Simulation summary

## bare Ta(110) surface, surface Ta atom (bonded to 10 Ta, and to 2 C and Mo of the adsorbate; level with the adsorbate-free surface's top heavy atom) beside the adsorbed product of the step Mo(CO)6 → Mo(CO)5* + CO*, at a coverage of 0.81/nm²
PBEsol ΔSCF on r2SCAN+rVV10 geometries results
remark: its lab check passed, but had no case like this; the product may have lower forms
Ta 4f7/2 binding energy (referenced to the Fermi level, calibrated to one measured line): 22.01 eV
ΔBE(Ta 4f7/2) vs. the substrate peak: 0.45 eV